Simulation summary

Compound & Space group & Method & Result \\
\hline
BaNdMn2O6 & P4/mmm & r²SCAN+U & K0 178 GPa \\
RhTl3O3 & P2_1/m & r²SCAN+rVV10 & Rh–O nearest-neighbor distance 2.06 Å; Tl–O nearest-neighbor distance 2.34 Å \\
NH4H2PO3 & P2_1/c & r²SCAN+rVV10 & electric field gradient Vzz at N -0.70 ×10²¹ V/m²; η of the EFG at N 0.25; magnitude of CQ(N) 0.344 MHz; position of the highest-frequency peak in the nitrogen NQR spectrum 0.280 MHz; electric field gradient Vzz at P 3.87 ×10²¹ V/m²; η of the EFG at P 0.17 \\
ReCs5O6 & C2/m & r²SCAN shifted to the HSE06 gap & n (λ = 589 nm, E at 7° to a) 2.05; refractive index along the b axis at 589 nm 2.06; refractive index at 589 nm nearly normal to the ab plane 2.09 \\
Pt3RhMg4 & I4/mmm & r²SCAN & DOS(EF) (with SOC) 0.16 per eV per atom; E_coh (SOC) 4.24 eV/atom \\
ZnPd2Ti3 & P4mm & r²SCAN & bare conduction-electron plasma energy Ep 3.43 eV; smallest principal value of unscreened ħω_p 2.77 eV; lowest plasmon energy 12.57 eV; solar-weighted absorptance of an optically thick sample 41 %; visible light transmittance of a 10 nm film 21 %; spectral width of the hyperbolic regime 0.00 eV \\
SnInRu & P4/nmm & r²SCAN & optical dielectric constant (real part, 633 nm) 8.3; imaginary part of the dielectric function at 633 nm 15 \\
SnCaBa & P-62m & HSE06 & calculated band gap Eg 0.0 eV \\
CuNiBa2Sb2 & P-6m2 & r²SCAN+rVV10 & wavelength at the reflectance minimum 480 nm; reflectance at the dip 24 % \\
Sb(CH3)(N3)2 & P-1 & r²SCAN+rVV10 shifted to the HSE06 gap & photon energy at which the direct absorption coefficient reaches 1 μm⁻¹ 3.88 eV; calculated onset–gap separation (E_onset − E_gap) 0.20 eV; photon energy at which the direct absorption coefficient reaches 10 μm⁻¹ 4.11 eV; α_dir(589 nm) 0.00 per μm; ideal solar cell efficiency for a 0.5 μm thick absorber with direct absorption only 0.1 % \\
Bi3Te4O10Cl5 & C2/m & r²SCAN+rVV10 & calculated lowest direct bandgap including spin-orbit interaction 2.87 eV \\
Sn4Zn3CaSr2 & P-4m2 & r²SCAN & DOS(EF) (with SOC) 0.21 per eV per atom \\